Calculated properties

SevenNet-l3i5 (machine-learned potential) run on yttrium sodium tin sulfide (YNaSn2S4) (P2/m) finished: shear modulus (Hill average) = 23.47 GPa, Young's modulus (Hill average) = 60.86 GPa, Poisson's ratio (Hill average) = 0.296, longitudinal speed of sound in a polycrystal = 4.440 km/s, transverse speed of sound in a polycrystal = 2.389 km/s, elastic Debye temperature = 274.9 K
DD-PBE0 run on ZrS2O8 (C2/m), constrained to the PtS2O8 lattice finished: onset of strong absorption (10 per μm) = 7.389 eV, reflectance at 589 nm = 6.045 %, refractive index at 589 nm = 1.652, extinction coefficient at 589 nm = 0.000, refractive index at 193 nm = 1.842, extinction coefficient at 193 nm = 0.000
LAK run on TiNi2Ga (P4/mmm), -1.6% biaxial strain in the (001) plane finished: density of states within about 0.2 eV of the Fermi level = 0.718 states/eV per atom, mean Fermi velocity = 3.288 10⁵ m/s
PBEsol+DMFT run on lanthanum cobalt palladium antimonide (LaCoPdSb2) (P4/nmm) finished: largest lasting moment of a d shell in the paramagnet = 0.144 μB, largest instantaneous moment of a d shell = 1.357 μB, mass enhancement of the quasiparticles = 1.192
WC run on Ni4BGe (P4/mmm) finished: density of states within about 0.2 eV of the Fermi level = 0.373 states/eV per atom
r2SCAN run on Sr3Pb3N2Bi2 (P-3m1), at 3 GPa finished: volume = 26.3 Å³ per atom
rev-vdW-DF2 run on SnPt2S2Se4 (P3m1), -1.2% uniaxial strain along [1-100] finished: density of states within about 0.2 eV of the Fermi level = 0.142 states/eV per atom, energy relative to the unstrained cell = 1.016 meV/atom, uniaxial stress, positive in tension = -1.263 GPa
r²SCAN+SOC run on intermetallic Zr4Nb5 (P-3m1) finished: calculated band gap = 0.00 eV
r²SCAN+rVV10 run on niobium tungsten sulfide (NbWS5) (P2_1/m), constrained to the NbWSe5 lattice finished: mean distance to the nearest neighbour = 2.340 Å, mean distance from the S site to its first shell of neighbours = 2.473 Å
MACE-MPA-0 (machine-learned potential) run on calcium cobalt selenide (Ca4CoSe5) (R-3m) finished: shear modulus (Hill average) = 32.35 GPa, Young's modulus (Hill average) = 78.96 GPa, elastic constant C11 = 86.43 GPa, elastic constant C12 = 27.05 GPa, elastic constant C13 = 28.36 GPa, elastic constant C33 = 83.12 GPa
r²SCAN+D3(BJ) run on As2TeSeBr2 (Pm) finished: volume = 28.0 Å³ per atom
HSE06 run on tin selenide (SnSe3) (P4/nmm) finished: elastic constant C33 = 18.61 GPa, elastic constant C44 = 3.23 GPa, Poisson's ratio (Hill average) = 0.267